Computed values

We ran GGA-PBEsol on the band of the bend of CH bonded to two C and Ru (mixed with the C-C stretch of CH bonded to two C and Ru; the 3rd highest in wavenumber of 5 such; 2 modes per cell) at the reacting site before the step O-Ru(C5H5)* + H2O + H2O → O-Ru(OH)* + CpH + H2O (earlier: RuCp2 binds at O-H and loses Cp as CpH) on hydroxylated (101) face of α-cristobalite SiO₂ with 4.9 OH nm⁻² present as single silanols (1.6 nm² cell) (remark: not checked against measurements; rough, from few k-points) and found that its infrared intensity (per cell, summed over both in-plane directions) is 1.3 km/mol.
We ran ωB97M-V/C-PCM//B3LYP-D4 on aqueous-phase scission of the gallium–nitrogen bond in Ga(OH)₂(H₂O)-NH₂ (a molecular model for GaN) by H₃PO₄ (3 further explicit waters, etchant at 1 mol/L, a path on which the metal first binds the new group) (remark: this method missed its lab check; includes the metal's uptake of water; the metal may hold too few waters) and found that its Gibbs energy of the reactant complex relative to the separated reactants (25 °C) is 0.8 kJ/mol and its Gibbs energy of the first transition state relative to the separated reactants (Ga-O forms, 25 °C) is 7.0 kJ/mol.
We ran RPBE//r2SCAN+rVV10 on the reaction Br* + H* → HBr(g) (recombinative desorption) at facing atoms of two dimer rows (Ge-Br and Ge-H) on otherwise clean Ge(001)-2×1 (2.56 nm² cell) (remark: r2SCAN+rVV10 missed its lab check on barriers; no saddle was found) and found that its activation barrier is 1.15 eV.
When the reaction HCHO* → CH2* + O* on Si-terminated HfSi(210) (axes b < c < a) is calculated with harmonic transition-state theory on RPBE//rev-vdW-DF2, the log10 of the forward rate constant in s⁻¹ (200 °C) is 4.3, the log10 of the forward rate constant in s⁻¹ (300 °C) is 5.9, the log10 of the forward rate constant in s⁻¹ (400 °C) is 7.1, the log10 of the backward rate constant in s⁻¹ (300 °C, per site at unit coverages) is -6.8 and the log10 of the reaction probability per collision from the gas (300 °C) is -1.3.
We ran rev-vdW-DF2 on *AlH(CH₃)₂ + *NiCl₂ → *AlH(CH₃)₂Cl + *NiCl on Al-terminated NiAl(100) (remark: this method missed its lab check) and found that its activation barrier from the separately adsorbed reactants is 0.33 eV.
We ran RPBE on r2SCAN geometries on Ca diffusion via vacancies in AlSc (Pm3̄m) (starting from Ca on Al's site and a vacancy of Al, whose lowest pair has Ca moved to Sc's site) (remark: not checked against measurements; the whole cell distorts, so it may depend on the cell's size; an upper bound; activation energies built on it missed their lab check) and found that its migration barrier (in all three dimensions) is 2.75 eV and its top of the highest hop in which the guest moves (above the lowest guest-vacancy pair) is 0.65 eV.
When the elementary step SiICH₂CHCH₂* → CH₂CHCH₂* + SiI* on CoSi₂(110) with mixed Co/Si termination is calculated with optB88-vdW//rev-vdW-DF2 (remark: not checked against measurements; the surface itself rearranges), the reaction energy (each species adsorbed separately) is 0.26 eV.
We ran PBEsol on HSE06 geometries on the (La_Zr–La_Zr) defect complex in zircon (ZrSiO₄) (charge +2, spin 2, about C2 symmetry) (remark: the defect's images may have set the spin's place) and found that its net spin on all the La atoms is 0.03 electrons, its net spin on all the O atoms is 4.07 electrons, its net spin on all the Si atoms is -0.04 electrons and its net spin on all the Zr atoms is -0.07 electrons.
We ran PBE0-D3(BJ)//ωB97X-D3(BJ) on the entrance-channel complex of the gas-phase In(CH₃)(OH)₂ + H₂O → In(OH)₃ + CH₄ protolysis (singlet) (remark: not checked against measurements) and found that its enthalpy at 298 K relative to the separated reactants is -59.2 kJ/mol.
We ran HSE06 hybrid DFT on an interstitial C defect in the near-interface region of an Al₂O₃/4H-SiC(0001) stack (1.7 Å into the amorphous Al2O3 from interface 2, the C face, (000-1), of 4H-SiC against Al2O3, bonded to 1 Al + 2 O at charge 0, bonded to 2 Al + 1 O at charge -4) (remark: one site in one model; one charge is only metastable; the glass itself may hold the carrier; includes a wider rearrangement of the stack; involves a charge that breaks a bond of the interface's own; the defect moves or rebonds away from this site; not converged with the cell's size; this method missed its lab check) and found that its transition level above valence band of 4H-SiC (-2/-3) is 3.21 eV, its transition level below conduction band of 4H-SiC (-2/-3) is -0.07 eV, its transition level above valence band of amorphous Al2O3 (-2/-3) is 5.50 eV and its transition level below conduction band of amorphous Al2O3 (-2/-3) is -0.06 eV.
We ran DD-r2SCAN + one-dimensional multiphonon theory with HSE06 coupling on a vacancy of Zn next to interstitial H in wurtzite ZnO (P63mc) (net spin 2 μB at charge +1 and 1 μB at charge 0) (remark: the carrier changes its orbital on the way; from an extrapolated curve; such values missed their lab check badly, and real capture can be far faster) and found that its direct multiphonon capture cross-section at 300 K (hole capture at charge 0) is 1.8e-14 cm².
When the gas-phase insertion Ta(CH3)3Cl2 + SiHCl → Ta(SiHCl2)(CH3)3Cl is calculated with CCSD(T)//ωB97X-D3(BJ) (remark: the same calculation in ωB97M-V missed its lab check on transition metals' reaction enthalpies), the reaction enthalpy at 298 K is -118.2 kJ/mol.